At the HSE06 on r2SCAN geometries level, an H on metal at interstitial H (charge -1) in amorphous In-Ga-Zn oxide (In:Ga:Zn = 1:2:1) (remark: such values missed their lab check, which had only other elements; a learned potential made the glass; most sites include a lasting rearrangement of the glass; most sites probably have a lower form) shows a ²H C_Q magnitude (mean of 31 sites) of 0.067 MHz, a minimum magnitude of the ²H quadrupolar coupling constant C_Q over 31 sites of 0.032 MHz, a ²H nuclear quadrupole coupling constant C_Q (absolute value, maximum over 31 sites) of 0.105 MHz, a ²H NQCC (C_Q) magnitude scatter (1σ, N = 31 sites) of 0.016 MHz, an average of abs(C_Q) for hydrogen-2 over the 7 sites where it is bound to 1 Ga of 0.075 MHz and a mean abs(C_Q) of ²H over 11 sites coordinated by 1 Ga and 1 Zn of 0.063 MHz.
According to HSE06 on r2SCAN geometries, a hydroxyl's H at interstitial H (charge +1) in amorphous In2O3 (remark: such values missed their lab check, which had only other elements; a learned potential made the glass; some sites aren't minima in HSE06; some sites include a lasting rearrangement of the glass) has a ²H C_Q magnitude (mean of 29 sites) of 0.239 MHz, a minimum magnitude of the ²H quadrupolar coupling constant C_Q over 29 sites of 0.107 MHz, a ²H nuclear quadrupole coupling constant C_Q (absolute value, maximum over 29 sites) of 0.299 MHz, a ²H NQCC (C_Q) magnitude scatter (1σ, N = 29 sites) of 0.047 MHz, a mean abs(C_Q) of ²H over 6 sites where the attached O is coordinated by 2 In of 0.234 MHz and a mean abs(C_Q) of ²H over 22 sites where the attached O is coordinated by 3 In of 0.238 MHz.
According to DFT-r2SCAN, a hydroxyl's H at interstitial H (charge +1) in low-density amorphous InGaZnO4 (5.24 g/cm³) (remark: such values missed their lab check, which had only other elements; a learned potential made the glass; some sites aren't minima in HSE06; some sites include a lasting rearrangement of the glass) has an absolute ²H quadrupole coupling constant C_Q, averaged over the 5 sites where the attached O is coordinated by 1 In and 1 Ga of 0.275 MHz and a mean abs(C_Q) of ²H over 3 sites where the attached O is coordinated by 3 Zn of 0.269 MHz.
According to LAK on r2SCAN geometries, an H on metal at interstitial H (charge -1) in amorphous indium gallium zinc oxide with an atomic ratio of In:Ga:Zn = 3:1:2 (remark: such values missed their lab check, which had only other elements; a learned potential made the glass; some sites aren't minima in HSE06; some sites include a lasting rearrangement of the glass; most sites probably have a lower form) has a ²H C_Q magnitude (mean of 28 sites) of 0.059 MHz, a minimum magnitude of the ²H quadrupolar coupling constant C_Q over 28 sites of 0.027 MHz, a ²H nuclear quadrupole coupling constant C_Q (absolute value, maximum over 28 sites) of 0.082 MHz, a ²H NQCC (C_Q) magnitude scatter (1σ, N = 28 sites) of 0.014 MHz and an average of abs(C_Q) for hydrogen-2 over the 3 sites where it is bound to 2 In of 0.056 MHz.